First-principles data

With HSE06, we obtain for Zr₂N₂O (010) (C2/m, #12) (film thickness 6.4 Å) a calculated Eg of 2.28 eV. Calculations on La₂ScTe₂S₂ (I4/mmm, #139) with HSE06 yield a calculated Eg of 0.00 eV. With HSE06, we obtain for NbWMn₄ (101̄0) (P3̄m1, #164) (film thickness 12.2 Å) a calculated Eg of 0.00 eV. Calculations on LaPSe (Pnma, #62) with HSE06 yield a calculated Eg of 0.96 eV. Calculations on a (010) film of Ba2YS3 (about 13 Å thick (on the ordered crystal's own axes), with Te for the outermost S) with HSE06 yield a calculated Eg of 0.00 eV. With HISS, we obtain for Sr2AsCl (R-3m) a calculated Eg of 2.27 eV. Calculations on Cd₅STeSe₃ (Pm, #6) with HSE06 yield a calculated Eg of 1.15 eV. With r²SCANh, we obtain for K₂Ca₂AsP (P4mm, #99) a calculated Eg of 2.45 eV. With HISS, we obtain for monoclinic sodium hexafluoroscandate (001) (film thickness 4.1 Å) a calculated Eg of 8.70 eV. Calculations on titanite-type CaAlSiO₄F with PBEsol yield a calculated Eg of 5.33 eV. Calculations on Pb₃Se₂S (Cmcm, #63) with WC yield a calculated Eg of 0.00 eV. Calculations on the (110) surface of MgPtCuIn (F-43m) (11.2 Å film) with r²SCAN-L yield a calculated Eg of 0.00 eV. With HSE06, we obtain for RuIr₅Ga₄ (101) (P4/mmm, #123) (film thickness 11.2 Å) a calculated Eg of 0.00 eV. Calculations on La₅FeAg₂ (Pbam, #55) with HISS yield a calculated Eg of 0.00 eV. With HSE06, we obtain for SrMn2Si2 (Fmmm) a calculated Eg of 0.00 eV. With r2SCAN, we obtain for Nb₂NiGe₂ (100) (C2/m, #12) (film thickness 12.8 Å) a calculated Eg of 0.00 eV.